DFT results

crystal & symmetry & functional & remark & bulk modulus divided by modulus of rigidity & longitudinal speed of sound [km s⁻¹] & S-wave velocity V$_S$ [km s⁻¹] & mean sound velocity v$_m$ [km s⁻¹] & Debye temperature (Θ$_D$) [K] & amorphous limit of the lattice thermal conductivity [W/mK] \\
\hline
monoclinic Li$_2$CeS$_3$ (lithium cerium sulfide) & C2/c, No. 15 & r2SCAN meta-GGA & - & 1.92 & 4.77 & 2.64 & 2.95 & 322 & 0.75 \\
orthorhombic intermetallic Y$_2$FeNi$_2$ & Immm, No. 71 & r2SCAN meta-GGA & metallic, and in good metals electrons carry most of the heat & 2.69 & 4.60 & 2.29 & 2.57 & 291 & 0.74 \\
cubic Cs$_2$CdFe(CN)$_6$ & Fm-3m, No. 225 & r2SCAN meta-GGA & - & 4.80 & 4.66 & 1.88 & 2.13 & 237 & 0.65 \\
tetragonal intermetallic LaPdGa$_3$ & I4mm, No. 107 & r2SCAN meta-GGA & metallic, and in good metals electrons carry most of the heat & 2.28 & 4.35 & 2.29 & 2.56 & 281 & 0.67 \\